DFT results

## pristine (0001) facet of hexagonal-phase La₂O₃, C atom (bonded to 3 H and C; one of 2 alike) of intact adsorbed acetylacetone (enol), coverage 0.83 per nm²
r2SCAN on r2SCAN+rVV10 geometries results
remark: at best metastable, as a reacted form is lower
initial-state Bader charge of C (no core hole): -0.03 e
range of initial-state C 1s core-level shifts among like atoms (max − min): 0.25 eV

## Pb-doped SiGe (F-43m, 3.7×10²⁰ cm⁻³, 1.56% of Si sites substituted), ordered alloy, periodic array of neutral dopants, at the undoped r2SCAN lattice, no spin-orbit coupling
HSE06 on r2SCAN geometries results
remark: not checked against measurements
conduction band energy at the L point with respect to the CBM in the pristine host: 0.427 eV
change with doping in the height of the L valley above the conduction band edge: -0.010 eV

## a free-standing (011) film of 8 cation layers cut from antipolar orthorhombic (Pbca) Hf0.5Zr0.5O2, indexed on a 10.0 × 5.2 × 5.1 Å cell, Hf and Zr in alternate planes, with 3 H2O taken up on each face per 73 Å² cell
r2SCAN+rVV10 results
remark: the same calculation in HSE06 missed its lab check; sensitive to the arrangement of H; the k-mesh can miss a band edge
ionization energy from the bulk VBM at the surface with the higher vacuum level: 6.86 eV
ionization energy from the bulk VBM at the surface with the lower vacuum level: 6.74 eV

## gallium phosphide, Au_Ga, in the growth that favours it most, with chemical potentials relative to the elements of 0 eV for Au and -0.74 eV for Ga
r2SCAN with HSE06 band edges results
remark: the defect may not keep this charge in a larger cell; not checked against measurements
formation energy at the VBM for charge state +2: 2.18 eV

## methyl-terminated OSG (SiCOH) with Me/Si ≈ 0.33 (Si₃₀C₁₀O₅₅H₃₀ cell), reaction Si-CH3 + H2S → Si-SH + CH4 of one molecule with one Si-CH3 bond, at one 1.84 Å bond picked as typical, with the attacked Si bonded to 3 O and 1 C, and the leaving C to 3 H and 1 Si at angles of 107°, 113° and 114° to the bond
PBE0-D3(BJ) on r2SCAN+rVV10 geometries results
remark: the glass is a bond-switching model
calculated band gap at Γ of the host cell before the molecule is added: 8.08 eV
calculated Γ-point band gap of the supercell in the pre-reaction complex: 6.43 eV
calculated gamma-point energy gap of the simulation cell at the TS geometry: 6.08 eV
calculated cell bandgap at the Γ point after the reaction: 6.75 eV

## SiO₂ on (001) silicon, O atom (bonded to 2 Si at 1.59 to 1.65 Å with an angle of 168°; 3.1 Å from the defect's centre; 1.0 Å into the Si from the interface) at a Si dangling bond (backed by three Si, a model of the Pb1 centre) with added O (charge +1; 0.8 Å into the Si from the interface) in a stack
r2SCAN ΔSCF on HSE06 geometries results
remark: atoms' shifts narrowly missed their lab check; one small model of the interface; the defect has rebonded away from its first site; a final state kept from drawing electrons into an empty level
O 1s core-level shift relative to the same atom in the defect-free structure: 0.61 eV

## single Pt atom on suspended 1H-MoS₂ monolayer with a 21.8° 5-7 tilt grain boundary having S-S bonds
rev-vdW-DF2 on r2SCAN+rVV10 geometries results
remark: not checked against measurements; a trap on the path costs more to leave; leaving the opening costs more
barrier to cross the sheet from its landing position: 0.96 eV

## Si in Fd-3m, ordered alloy with N on 1 of 16 Si sites, neutral Si15N cell of symmetry R3m, in shear on (111) along [11-2], other stresses relaxed
PBEsol results
remark: the structure may change to another form before the highest stress; the cell distorts with no load, and only one orientation of that was followed
Cauchy shear stress τ under 11.8% shear deformation: 1.86 GPa
Cauchy shear stress τ under 15.3% shear deformation: 2.56 GPa
Cauchy shear stress τ under 18.8% shear deformation: 3.10 GPa
Cauchy shear stress τ under 22.3% shear deformation: 3.49 GPa
Cauchy shear stress τ under 25.8% shear deformation: 3.79 GPa
Cauchy shear stress τ under 29.3% shear deformation: 3.93 GPa

## bare (111)-oriented iridium surface, O atom (bonded to C and Ti, and to Ir of the surface; one of 3 alike) of intact adsorbed Ti(OiPr)4, coverage 0.63 per nm²
PBEsol ΔSCF on r2SCAN+rVV10 geometries results
remark: not checked against measurements
core-level O 1s binding-energy shift (relative to O bonded to C and Ti in gaseous Ti(OiPr)4, after adding the adsorbate-free surface's work function): 0.71 eV

## Pca2_1 ZrO₂(111) ferroelectric capacitor with Pd(111) electrodes under short-circuit boundary conditions, 6 cation planes thick, fcc Pd strained to fit the film, abrupt single-domain model, polarization counted from cubic fluorite
PBEsol on r2SCAN+rVV10 geometries results
remark: the same calculation in HSE06 missed its lab check
n-type Schottky barrier with polarisation pointing away from the interface: 1.89 eV
electron SBH at the interface on the head side of the polarization vector: 1.74 eV
p-type Schottky barrier with polarisation pointing away from the interface: 1.93 eV
hole barrier height for polarization directed toward the interface: 2.08 eV

## hafnium oxide in Pca2₁, N_O–Sc_Hf pair, charge +2, at a 3-fold site of O, C1 symmetry
HSE06 at r2SCAN's lattice results
average distance between the defect N atom and 2 neighboring O atoms: 1.443 angstrom

## Gd-doped polar orthorhombic HfO₂ (Pca2₁) with Gd on 6.25% of cation sites and charge-compensating vacancies on 1.56% of O sites, (001) film at +3% biaxial strain, one quasi-random Hf30Gd2O63 cell, uniform polarization reversal with oxygen crossing the cation planes, through Pbcm
HSE06 on r2SCAN+rVV10 geometries results
remark: 4f levels left out
calculated energy band gap (at the transition state): 4.5 eV